When the (11-20) surface of MnPbTeO6 (space group P312) (10.2 Å film) is calculated with DFT-r2SCAN (remark: not the ground state), the net spin moment is 0.33 Bohr magnetons per atom.
We ran DFT-PBEsol on In substituting for Sn (site 1 of 3) in HfSn3O8 (space group Cm) (1 in 9) and found that its calculated maximum bandgap in the neighbourhood of the Fermi energy is 2.267 eV and its calculated energy gap between occupied and unoccupied states is 0.000 eV.
When SnSi2Ge3 (space group P63mc) is calculated with DFT-PBEsol, the calculated energy gap between occupied and unoccupied states is 0.000 eV.
When monoclinic YRu2CP (space group C2/c, no. 15) is calculated with DFT-r2SCAN, the mean density of states in a window of roughly ±0.4 eV centred on EF is 0.343 states/eV per atom.
When gallium at the zinc position (site 2 of 2) in monoclinic ordered Mg0.2Cd0.4Zn0.4O (space group Cm, no. 8) (substitution level 1/6) is calculated with DFT-r2SCAN, the cell parameter a is 11.11 Å, the b-axis lattice constant is 3.330 Å, the cell length c is 8.327 Å, the average nearest-neighbor distance at the 4-coordinate dopant site is 1.875 Å and the relative change in mean atomic volume is 0.308 %.
We ran rev-vdW-DF2 on Sb substituting for Se in a sheet of BiSeBr (1 in 12) (remark: doubtful: differences from other cells or methods may come from unequal k-meshes, smearings or other settings) and found that its calculated maximum bandgap in the neighbourhood of the Fermi energy is 1.284 eV and its calculated energy gap between occupied and unoccupied states is 0.000 eV.
When cubic SrPo (space group Fm-3m, no. 225) is calculated with HLE17, the calculated bandgap is 2.31 eV.
We ran r²SCAN+rVV10 on a (10-10) slab of hexagonal Zr2Co3Al (space group P6_3/mmc, no. 194) (13.1-Å-thick slab) and found that its mean density of states in a window of roughly ±0.2 eV centred on EF is 0.918 states/eV per atom.